| Formula | Space group | Case | Theory | Remark | Result |
|---|---|---|---|---|---|
| TlHoS2 | R-3m | - | hybrid DFT (HSE06) | 4f levels left out | calculated band gap E$_g$ 1.9 eV |
| BaTh3P4 | Pm-3m | wavelength: 633, thickness: 10 | PBEsol, for the best-conducting or the mean polarisation | - | lowest plasmon energy (best-conducting or mean polarization) 11.67 eV |